Compound, Symmetry, Method, Result
MgNi2IrC, P4/mmm, r²SCAN, avg. Im ε_inter for λ from 800 to 2500 nm 27
Y2Pd3AlSi4, P-4m2, r²SCAN, avg. Im ε_inter for λ from 800 to 2500 nm 26
ErPtGe2, Immm, r²SCAN, unscreened intraband plasma energy 3.48 eV; lowest of the three principal unscreened plasma energies 2.44 eV; lowest volume plasmon energy E_p 17.36 eV; fraction of incident sunlight absorbed by an opaque specimen 49 %; T_vis of a 10 nm film 24 %; hyperbolic spectral bandwidth Δ(ħω) 0.00 eV
SiO2, C2/m, r²SCAN, number of electrons in occupied 3p states per Si atom 0.9; normalized first moment of the occupied Si 3p projected density of states about the VBM -4.53 eV; number of electrons in occupied 2p states per O atom 5.2; normalized first moment of the occupied O 2p projected density of states about the VBM -2.67 eV